DFT results

HSE06 gives an In(Hf)-Li(i) pair in m-hafnium dioxide (charge -1, spin 1/2, about C1 symmetry, nucleus: Hf with 7 O at 2.04 to 2.24 Å, 3.6 Å from the atom with the most spin) (remark: hardly checked against measurements for such a metal; this charge is never the stable one; the orbital term is left out, and may be large; the isotropic part lacks core polarization) a ¹⁷⁷Hf Fermi contact hyperfine interaction of 9.88 MHz and a dipolar ¹⁷⁷Hf hyperfine coupling constant T (A∥ = a_iso + 2T) of -0.34 MHz.